monoclinic HfO2 [P21/c], Cd on Hf's site, net spin 1 μB at charge +1 and 0 μB at charge 0 by HISS (remark: the same atoms are lower as another defect; the carrier changes its orbital on the way; the host also self-traps holes; such barriers missed their lab check, and real ones can be far lower) -> nonradiative hole capture barrier in the Marcus approximation, charge state 0 before capture 0.01 eV